First-principles data

r2SCAN+rVV10//rev-vdW-DF2 predicts that adsorbed CF2 on Cu(111) (remark: the same calculation in rev-vdW-DF2 missed its lab check) has a formation energy (against HF(g), CH4(g) and H2(g)) of 3.23 eV.
RPBE at r2SCAN's lattice predicts that a substitutional Pt dopant complexed with the H interstitial in diamond cubic silicon in Fd-3m (charge 0, Cs symmetry, local vibrational mode: the highest of 3, mainly a stretch of Pt-H) has a harmonic wavenumber (64-site cell, one k-point) of 1868 cm-1.
DFT-PBEsol predicts that vacancy-compensated Ga-doped Pca2₁ ZrO2, Ga on 6.25% of cation sites and vacancies on 1.56% of O sites (at zero stress, one Zr30Ga2O63 SQS realization, spatially uniform switching, roles of polar and spacer layers exchanged) (remark: not checked against measurements) has a switching barrier of 30.1 meV per formula unit, an energy of the reversed state relative to the start, with the dopants left in place of 21.6 meV per formula unit and a spontaneous polarization (half the charge switched along c) of 44.7 μC/cm².
DD-r2SCAN predicts that the O self-interstitial in InGaZnO4 (IGZO) in P2/m (cation-ordered structure, lowest-energy configuration for each charge state) (remark: the supercell may bias an open shell's anisotropy; not checked against measurements) has a slope of the formation energy with tensile biaxial strain in the (001) plane (charge +1, Fermi level at the valence band top) of 77 meV/% and a slope of the formation energy with tensile strain under uniaxial stress along [100] (charge +1, Fermi level at the valence band top) of -4 meV/%.
one-shot HSE06 on r2SCAN+rVV10 orbitals and geometries predicts that a polar o-phase (Pca21) HfO2 (111) film with 5 layers of metal ions and vacuum on both sides (polar axis [001], (1×2) surface cell of 90 Å² with 1 × (F⁻ adsorbed on the P+ surface, F substituted for O on the P− surface)) (remark: this method missed its lab check; the k-mesh can miss a band edge) has an ionisation energy (from the bulk band edge, polarization's positive face) of 7.97 eV and an ionisation energy (from the bulk band edge, polarization's negative face) of 8.68 eV.
LAK on r2SCAN geometries gives c-Si (Fd-3m) at a substitutional Te doping level of 9.2×10²⁰ cm⁻³ (atomic fraction 1.85%) (periodic charge-neutral doping, pristine r2SCAN lattice constants, SOC not included) (remark: not checked against measurements) a spectral weight kept by the unfolded band (at the Fermi surface) of 67 %, a share of the band on Te (at the Fermi surface) of 15 % and a share of the band on the replaced atom before doping (at the Fermi surface) of 1.9 %.
PBE0-D3(BJ) on r2SCAN+rVV10 geometries gives the reaction Si-O + H2O → Si-OH + H-O of one molecule with one Si-O bond in amorphous SiO2 of low density (mean over 3 typical bonds) (remark: barely checked against measurements; the glass is a bond-switching model; probably about 0.2 eV too low, to judge by coupled cluster on molecules) a transition-state energy (relative to the free gas and the empty glass) of 1.37 eV and an activation barrier (from the molecule's lowest state beside the bond) of 1.65 eV.
PBE0-D3(BJ)//ωB97X-D3(BJ) predicts that the dissociative (e,2e) reaction of gas-phase InBr leading to Br⁺ and atomic In (remark: not checked against measurements) has a thermochemical threshold energy at 0 K of 15.61 eV.
TASK predicts that a vacant O site near the amorphous HfO2/monolayer WSe2 interface (3-coordinated site (all Hf) in amorphous HfO2, 5.0 Å away from interface 2) (remark: one site in one model; shallow levels aren't counted; the defect moves or rebonds away from this site; a lower structure may be missing) has a stable charge across the gap of monolayer WSe2 of 2 e.
optB88-vdW//rev-vdW-DF2 gives Ni(PF3)4 adsorbed on the Al/Ni-terminated (110) surface of NiAl precovered with Al at 12.2 nm⁻² (periodic surface cell of 1.64 square nanometres) (remark: the same calculation in rev-vdW-DF2 missed its lab check on clean surfaces) an adsorption energy (negative if bound) of -0.65 eV and a change in adsorption energy from the clean surface (positive if weaker) of -0.02 eV.
r2SCAN-D4//ωB97X-D3(BJ) gives the reactant complex of the gas-phase reaction CH3C(O)OH + SiH(NH2)3 → H2 + Si(NH2)3(OC(O)(CH3)) (singlet; second reactant: a molecular model of a hydride on nitride; surface modeled: silicon nitride) (remark: not checked against measurements) an enthalpy at 298 K relative to the separated reactants of -48.1 kJ/mol.
HSE06 on r2SCAN geometries gives a Zn atom (bonded to 4 O; 3.53 Å from the defect) at an O vacancy holding two H (charge +2; as one H on metal and a hydroxyl; the missing O was bonded to 3 In and 1 Zn; nearest metals In at 2.0 Å, Zn at 2.1 Å, In at 2.3 Å, In at 2.7 Å and Ga at 3.1 Å) in amorphous In-Ga-Zn oxide (In:Ga:Zn = 4:2:3) (remark: such values missed their lab check; a learned potential made the glass) a quadrupole coupling C_Q of ⁶⁷Zn of 16.6 MHz.
LAK + Boltzmann transport with a constant relaxation time gives La2Ni3 in Cmce (r2SCAN structure, axes a < c < b) (remark: the same calculation in r2SCAN missed its lab check on Hall coefficients for a constant mean free path; the mean Hall coefficient's sign depends on the scattering that is assumed) an ordinary weak-field Hall coefficient at 295 K (negative if electron-like) (field along a) of 1.11 ×10⁻¹⁰ m³/C, an ordinary weak-field Hall coefficient at 295 K (negative if electron-like) (field along b) of 3.76 ×10⁻¹⁰ m³/C, an ordinary weak-field Hall coefficient at 295 K (negative if electron-like) (field along c) of -1.88 ×10⁻¹⁰ m³/C and an ordinary weak-field Hall coefficient at 295 K (negative if electron-like) (averaged over directions) of 1.00 ×10⁻¹⁰ m³/C.
hybrid DFT (HSE06) gives a vacancy of Mg next to interstitial H in MgO in Fm-3m (charge 0, spin 1/2, about C4v symmetry, nucleus: O with 5 Mg at 2.14 to 2.23 Å, with the most spin) (remark: HSE06, which gave the structure, may spread the hole too far) a net p spin on the atom (in its PAW sphere) of 0.621 electrons.
LDA on r2SCAN geometries predicts that the I1 stacking fault on (0001) in CdS (cadmium sulfide) in P6_3mc (ε∥ = −2% (biaxial, in-plane, tension positive)) has a step in an electron's potential energy across the fault (going towards the cation face) of -0.018 eV.
r2SCAN-D4/SMD//B3LYP-D4 gives the aqueous NbO(OH)2-ONbO(OH)2 + HCl reaction (Nb–O cleavage, Nb2O5 cluster model) (via initial addition of the incoming ligand to the metal, 1 M etchant as a preformed complex, 3 added explicit waters) (remark: this method missed its lab check; includes the metal's uptake of water; the metal may hold too few waters; forms with a further bridge, which can be much lower, were left out) a Gibbs energy of the reactant complex relative to the separated reactants (25 °C) of -37.6 kJ/mol, a Gibbs energy of the first transition state relative to the separated reactants (Nb-Cl forms, 25 °C) of -9.7 kJ/mol, a Gibbs energy of the first intermediate relative to the separated reactants (with the bond whole and a new group other than water on the metal, 25 °C) of -43.8 kJ/mol, a Gibbs energy of the second transition state relative to the separated reactants (2 H transfers, 25 °C) of 0.9 kJ/mol, a Gibbs energy of the second intermediate relative to the separated reactants (with the bond whole and a new group other than water on the metal, 25 °C) of -16.7 kJ/mol and a Gibbs energy of the third transition state relative to the separated reactants (Nb-O breaks, 25 °C) of 7.7 kJ/mol.